DFT results

crystal; case; functional; remark; E_B(Co 2p3/2) (E_F = 0, calibrated to one experimental line) [eV]
clean Co(0001); "surface Co atom (bonded to 9 Co, and to C of the adsorbate; 0.1 Å above the adsorbate-free surface's top heavy atom; one of 5 alike) beside the adsorbed product of the step Ru(dmbd)(CO)3 → Ru(dmbd)(CO)2* + CO* (dmbd = 2,3-dimethylbutadiene), areal coverage of 1.19 per square nanometer"; RPBE ΔSCF on r²SCAN+rVV10 geometries; "its lab check passed, but had no case like this; its calibration, in a metal, may not carry over; the product may have lower forms; about the mean of a spin-split line"; 778.18
clean Si-Co-Si trilayer-terminated CoSi2(111); "surface Co atom (bonded to 7 Si, and to S of the adsorbate; 0.3 Å below the adsorbate-free surface's top heavy atom) beside intact adsorbed EtSH, areal coverage of 0.91 per square nanometer"; PBEsol ΔSCF on r²SCAN+rVV10 geometries; "its lab check passed, but had no case like this; its calibration, in a metal, may not carry over"; 778.46